crystal & symmetry & case & method & remark & result \\
\hline
lithium palladium chloride Li2PdCl5 & Cmcm, orthorhombic & - & r2SCAN+rVV10 & - & CIELAB lightness 62; color coordinate a* 7; b* (CIELAB color) 13; chroma C* 15 \\
CuC3H6S3I & P-1 & - & r2SCAN+rVV10 & - & mean Bader charge on copper atoms 0.42 e; mean Bader charge on carbon atoms -0.34 e; mean Bader charge on hydrogen atoms 0.08 e; mean Bader charge on sulfur atoms 0.19 e; mean Bader charge on iodine atoms -0.44 e \\
La4NiRh2 intermetallic & Fdd2, orthorhombic & - & r2SCAN & - & DOS at the Fermi level 0.64 per eV per atom \\
sodium calcium cadmium antimonide Na2CaCdSb2 & Pmc2_1, orthorhombic & - & r2SCAN+rVV10 & - & conduction-band effective mass 0.17 m_e \\
scandium zirconium iron silicide ScZrFeSi2 & C2/m, monoclinic & - & r2SCAN & - & principal EFG component V_zz at the Sc site -1.25 ×10²¹ V/m²; (V_xx − V_yy)/V_zz at the Sc site 0.22; absolute value of the nuclear quadrupole coupling constant of scandium 6.66 MHz; highest pure quadrupole resonance frequency of scandium 1.42 MHz; principal EFG component V_zz at the Zr site 3.89 ×10²¹ V/m²; (V_xx − V_yy)/V_zz at the Zr site 0.80 \\
NiAgZn2 intermetallic & R-3m, rhombohedral & - & r2SCAN & - & resistivity–mean free path product along the worst axis 8.92 ×10⁻¹⁶ Ω m² \\
Nb3Fe intermetallic & Pm-3n, cubic & - & r2SCAN & - & average Bader volume of Nb 16.6 Å³; average Bader volume of Fe 16.5 Å³ \\
KClF6 & R-3 & - & r2SCAN shifted to the HSE06 gap & - & long-wavelength refractive index 1.81; clamped-ion dielectric permittivity ε(∞) 3.27; index of refraction at 589 nm 1.88; long-wavelength birefringence 0.021; Δn at 589 nm 0.019; ν_d 16 \\
Mn2Sn intermetallic & P6_3/mmc, hexagonal & - & r2SCAN & - & 3d orbital population per Mn atom (occupied states) 5.6; occupied Mn 3d band center relative to the Fermi level -3.26 eV; 5s orbital population per Sn atom (occupied states) 1.6; occupied Sn 5s band center relative to the Fermi level -8.22 eV; 5p orbital population per Sn atom (occupied states) 3.5; occupied Sn 5p band center relative to the Fermi level -3.50 eV \\
barium yttrium selenide Ba5YSe6 & C2/m, monoclinic & - & r2SCAN+rVV10 & - & stiffness matrix element C11 79.9 GPa; stiffness matrix element C12 24.5 GPa; stiffness matrix element C13 33.9 GPa; stiffness matrix element C22 79.9 GPa; stiffness matrix element C23 33.6 GPa; stiffness matrix element C33 69.8 GPa \\
CsCr3V2Se8 & C2/m & - & r2SCAN & - & m_e* (3° from [10−1]) 0.95 m_e; electron effective mass in a direction tilted 25 degrees from the perpendicular to the ab plane 2.6 m_e; conduction-band effective mass along b 3.7 m_e \\
Sc6Co2Al & Immm & - & r2SCAN & - & Sc 3d projected DOS at the Fermi level (states/eV per Sc atom) 0.87; Co 3d projected DOS at the Fermi level (states/eV per Co atom) 0.47; Al 3p projected DOS at the Fermi level (states/eV per Al atom) 0.25 \\
Zr3Pd2Al4 intermetallic & C2/m, monoclinic & - & r2SCAN & - & CIELAB lightness 76; color coordinate a* 0.00; b* (CIELAB color) 5; chroma C* 5 \\
BaSbTe2F & P4/nmm, tetragonal & - & r2SCAN+rVV10 & - & ΔE_hull 39 meV atom⁻¹; E_coh per atom 3.91 eV per atom; crystallographic density D_x 5.85 g cm⁻³; ΔH_f (incl. SOC) -1.721 eV per atom \\
TiPd2Cu intermetallic & I4/mmm, tetragonal & - & r2SCAN & - & Ti 3d projected DOS at the Fermi level (states/eV per Ti atom) 1.06; Pd 4d projected DOS at the Fermi level (states/eV per Pd atom) 0.11; Cu 3d projected DOS at the Fermi level (states/eV per Cu atom) 0.11 \\
barium palladium copper antimonide Ba2Pd6CuSb & C2/m, monoclinic & 121Sb Mössbauer spectrum & r2SCAN & - & Sb isomer shift relative to InSb 1.87 mm/s; quadrupole coupling eQV_zz at the Sb site 5.59 mm/s; principal EFG component V_zz at the Sb site -12.8 ×10²¹ V/m²; (V_xx − V_yy)/V_zz at the Sb site 0.14 \\
thallium thulium bismuth telluride Tl3Tm2BiTe6 & C2/m, monoclinic & - & r2SCAN+rVV10 shifted to the HSE06 gap & - & b-axis refractive index at 589 nm 4.37; RI at 589 nm (45° from the c axis) 4.42; 589 nm refractive index along an indicatrix axis inclined at 27° to a 4.88 \\
bismuth scandium neptunium oxide BiSc2NpO8 & Cmmm, orthorhombic & - & r2SCAN & - & conduction-band effective mass 0.54 m_e \\
CsAgB2Cl8 & P-3, trigonal & - & r2SCAN+rVV10 & - & conduction-band effective mass 1.10 m_e \\
strontium lanthanum yttrium telluride SrLa4Y3Te8 & R-3m, rhombohedral & - & r2SCAN+rVV10 & - & CIELAB lightness 47; color coordinate a* 23; b* (CIELAB color) 7; chroma C* 24 \\
YAu3In intermetallic & Pmmn, orthorhombic & - & r2SCAN & - & principal EFG component V_zz at the Y site -8.73 ×10²¹ V/m²; (V_xx − V_yy)/V_zz at the Y site 0.61; principal EFG component V_zz at the In site -12.1 ×10²¹ V/m²; (V_xx − V_yy)/V_zz at the In site 0.39; absolute value of the nuclear quadrupole coupling constant of indium 225 MHz; highest pure quadrupole resonance frequency of indium 37.1 MHz \\
LaRhAl intermetallic & Pnma, orthorhombic & - & r2SCAN & metallic, and in good metals electrons carry most of the heat & K/μ 3.75; longitudinal sound velocity v_L 4.16 km s⁻¹; v_t 1.85 km s⁻¹; mean acoustic wave velocity 2.08 km s⁻¹; θ_D 225 K; glass limit of κ_lat 0.57 W/(m K) \\
potassium manganese scandium fluoride KMnScF6 & P-31c, trigonal & - & r2SCAN+U & - & average Bader volume of K 20.9 Å³; average Bader volume of Mn 10.3 Å³; average Bader volume of Sc 8.2 Å³; average Bader volume of F 17.5 Å³ \\
copper chromium ruthenium oxide CuCrRuO6 & Cc, monoclinic & - & r2SCAN+U & - & 2p orbital population per O atom (occupied states) 4.8; band center ε_2p − E_VBM of occupied O states -3.78 eV \\
Y4PS3 & Pm-3m, cubic & - & r2SCAN & - & 4d orbital population per Y atom (occupied states) 2.1; 3p orbital population per P atom (occupied states) 4.0; occupied P 3p band center relative to the Fermi level -3.57 eV; 3p orbital population per S atom (occupied states) 4.7; occupied S 3p band center relative to the Fermi level -5.49 eV \\
Au2GaSn intermetallic & Pmmn, orthorhombic & - & r2SCAN & - & imaginary dielectric function ε_2 (interband only) at 0.5 eV 78; imaginary dielectric function ε_2 (interband only) at 0.75 eV 54; imaginary dielectric function ε_2 (interband only) at 1 eV 52; imaginary dielectric function ε_2 (interband only) at 1.25 eV 50; imaginary dielectric function ε_2 (interband only) at 1.5 eV 43; imaginary dielectric function ε_2 (interband only) at 2 eV 25 \\
gadolinium osmium oxide Gd3OsO7 & Amm2, orthorhombic & - & r2SCAN & - & d_NN(Os–O) 1.94 angstrom; d_NN(Gd–O) 2.24 angstrom \\
yttrium hafnium cobalt telluride Y3Hf3CoTe2 & P-62m, hexagonal & - & r2SCAN & - & plasma energy 2.21 eV; root-mean-square Fermi velocity 2.39 ×10⁵ m/s; figure of merit ρ_0λ 25.6 ×10⁻¹⁶ Ω m²; minimum plasma energy ħω_p 1.45 eV; maximum plasma energy ħω_p 3.22 eV; figure of merit ρλ along the optimal transport axis 12.2 ×10⁻¹⁶ Ω m² \\
barium nickel rhodium germanide BaNiRhGe2 & I-4m2, tetragonal & - & r2SCAN & - & mean Bader charge on barium atoms 1.28 e; mean Bader charge on nickel atoms -0.12 e; mean Bader charge on rhodium atoms -0.61 e; mean Bader charge on germanium atoms -0.28 e \\
dysprosium nickel aluminum sulfide Dy3NiAlS7 & P6_3, hexagonal & - & r2SCAN & - & M_tot (excl. 4f) 0.00 μB per formula unit \\
CrMn3Ir12 intermetallic & P4/mmm, tetragonal & - & r2SCAN & - & mean Bader charge on chromium atoms 1.15 e; mean Bader charge on manganese atoms 1.02 e; mean Bader charge on iridium atoms -0.35 e \\
LaNi3CuZn intermetallic & P2/m, monoclinic & - & r2SCAN & - & average Bader volume of La 20.1 Å³; average Bader volume of Ni 13.6 Å³; average Bader volume of Cu 14.1 Å³; average Bader volume of Zn 13.7 Å³ \\